- bare Ru(0001) surface versus a methylated amorphous SiO<sub>2</sub> surface used to model SiOCH, with 2.8 Si-CH<sub>3</sub> and 1.4 OH per nm², initial uptake of tricarbonyl(trimethylenemethane)ruthenium after the inhibitor 1-hexyne (100 Pa; a layer with a one-molecule gap in each cell wherever it stays), precursor partial pressure 10 Pa: transition-state theory on optB88-vdW//r2SCAN+rVV10 (no better than guessing on published processes) (remark: r2SCAN+rVV10 missed its lab check on sticking probabilities; first steps on ideal surfaces, not a film's selectivity; one patch of a glass that a learned potential made; the slab may have a lower form; this approach missed its lab check on selectivity; uptake on Ru(0001) is rough; uptake on SiOCH may be too low) log10 of the ratio of the uptake rate on Ru(0001) to that on SiOCH at 150 °C -23.6